* C₁₄H₂₄Br₃CoN₄ (P1̄): r2SCAN+rVV10 C11 33.7 GPa, C12 7.8 GPa, C13 14.2 GPa, C22 34.4 GPa, C23 13.3 GPa, C33 33.6 GPa
* NaTbSi2O6 (P-1): r2SCAN C11 126 GPa, C12 39.5 GPa, C13 56.6 GPa, C22 161 GPa, C23 30.5 GPa, C33 153 GPa